Simulation summary

TmAgSe2 (thulium silver selenide) (P212121) by DFT (r2SCAN) => highest phonon frequency ω_max 208 cm⁻¹, frequency of the uppermost LO branch as q → 0 208 cm⁻¹, arithmetic mean of the phonon frequencies 111 cm⁻¹, Debye temp. (from avg. phonon frequency) 214 K, width of the largest phonon bandgap 0 cm⁻¹, vibrational energy at 0 K 20.7 meV/atom
Cs3B6H12Se4Br (P63mc) by DFT (r2SCAN) (remark: signs depend on the cell's orientation) => ionic contribution to the Pockels coefficient r33 1.29 pm/V, ionic contribution to the Pockels coefficient r13 -0.55 pm/V, ionic contribution to the Pockels coefficient r51 -0.43 pm/V
Bi6MnSe10 (bismuth manganese selenide) (R-3m) by r2SCAN+rVV10 => single-axis rms displacement u_rms (Bi, 298 K) 0.114 Å, single-axis rms displacement u_rms (Mn, 298 K) 0.118 Å, single-axis rms displacement u_rms (Se, 298 K) 0.107 Å
SrAg2O4 (strontium silver oxide) (I41/a) by DFT (r2SCAN) => mean vibrational wavenumber of the Ag sublattice 202 cm⁻¹, mean vibrational wavenumber of the Sr sublattice 136 cm⁻¹, mean vibrational wavenumber of the O sublattice 422 cm⁻¹
CaMgTi2O6 (R3) by DFT (r2SCAN) (remark: signs depend on the cell's orientation) => electronic EO coefficient r33^el 0.81 pm/V, electronic EO coefficient r11^el 0.19 pm/V, electronic EO coefficient r13^el 0.02 pm/V, electronic EO coefficient r51^el 0.02 pm/V, electronic EO coefficient r41^el 0.00 pm/V, electronic EO coefficient r22^el 0.11 pm/V
LaBiSe3 (lanthanum bismuth selenide) (P21/m), at 600 kelvin by r2SCAN+rVV10 => κ_lat (a axis) 0.53 W m-1 K-1, lattice thermal conductivity along the b axis 0.98 W m-1 K-1, c-axis phonon thermal conductivity kph 0.74 W m-1 K-1
ZrGeTe3Se (Cmc21) by r2SCAN and r2SCAN+rVV10 => maximum polar LO phonon wavenumber 251 cm⁻¹
Y-Mg-Pt-Cu compound Y3Mg3Pt2Cu (P-62m) by PBEsol + spin-orbit coupling => energy below which phonons contribute half of the electrical resistivity at 77 K 11 meV
AlMoO4 (aluminum molybdenum oxide) (Cmmm) by r2SCAN+U => net magnetization 0.00 μ_B/atom
SrCaPb (Pnma), at 300 K by DFT (r2SCAN) => frequency ω at which the normalized cumulative κL reaches 50% 34 cm⁻¹, frequency ω at which the normalized cumulative κL reaches 90% 64 cm⁻¹
wurtzite LiBr (P63mc) by DFT (r2SCAN) => piezoelectric stress coefficient e33 maximized over crystal orientation 0.29 C/m², maximum d33 over all directions 16.3 pC/N, maximum piezoelectric strain constant in shear 22.0 pC/N, hydrostatic d coefficient magnitude 0.3 pC/N, maximum longitudinal piezoelectric voltage coefficient 327 mV m/N, largest electromechanical coupling k_t² 5.5 %
NASICON-type RbHf2(PO4)3, at 300 kelvin by DFT (r2SCAN) => wavenumber below which modes carry 50% of the heat in a polycrystal with 100 nm grains 67 cm⁻¹, wavenumber below which modes carry 90% of the heat in a polycrystal with 100 nm grains 209 cm⁻¹
Ba6Ca2RuIr3O18 (Cm) by DFT (r2SCAN) => single-axis rms displacement u_rms (Ba, 0 K) 0.041 Å, single-axis rms displacement u_rms (Ca, 0 K) 0.042 Å, single-axis rms displacement u_rms (Ru, 0 K) 0.032 Å, single-axis rms displacement u_rms (Ir, 0 K) 0.027 Å, single-axis rms displacement u_rms (O, 0 K) 0.063 Å
BaYCuTe2S (Cmcm), holes by HSE06 + spin-orbit coupling => 300 K Seebeck coefficient when doped to 1e+18 carriers per cubic centimeter 406 μV/K, 300 K Seebeck coefficient when doped to 1e+19 carriers per cubic centimeter 223 μV/K, 300 K Seebeck coefficient when doped to 1e+20 carriers per cubic centimeter 111 μV/K, 300 K Seebeck coefficient when doped to 1e+21 carriers per cubic centimeter 27 μV/K
CrAsO4 (Imma) by r2SCAN+U => average volume per atom 12.8 A^3/atom
Bi3AsS6 (P21/m) by r2SCAN and r2SCAN+rVV10 (remark: has imaginary modes) => ion-clamped dielectric constant 11.2, refraction index 3.35, n_max − n_min 0.791, below-bandgap Fresnel reflectance 0.292, clamped-ion polarisability 47.5 Å³ per formula unit, maximum polar LO phonon wavenumber 366 cm⁻¹